DFT results

r2SCAN+D4 run on cubic perovskite LaCuO3, input structure in space group P4/mmm finished: N(E) within ~0.2 eV of EF = 0.220 states/eV per atom
PBE+U run on CuZnVO4 in P4122 finished: atomic volume = 11 A^3/atom
r2SCAN+rVV10 run on Ba2FeTaO6 in Fm-3m (remark: doubtful) finished: average electron effective mass = 0.82 m0
PBE run on LuNbO4 in P-4m2, at 12 GPa (remark: doubtful) finished: average electron effective mass = 0.54 m0
revPBE+D3(BJ) run on 1T-SnSe2, ε_[1-100] = +1.5%, uniaxial (remark: without LO-TO splitting) finished: top zone-centre optical mode = 238 cm-1
PET-MAD-S 1.6 (machine-learned potential) run on HgSnSeTe in P4/mmm, No. 123 finished: bulk elastic modulus = 50 GPa
LDA run on Gd2RuMnO6 in Fm-3m, No. 225 (remark: doubtful) finished: N(E) within ~0.2 eV of EF = 0.680 states/eV per atom, degree of spin polarisation around EF = -55.91 %
PBE run on ZnSnPAs in I212121 (remark: doubtful: it includes the strain energy of another functional's geometry) finished: formation energy = -0.2 eV/atom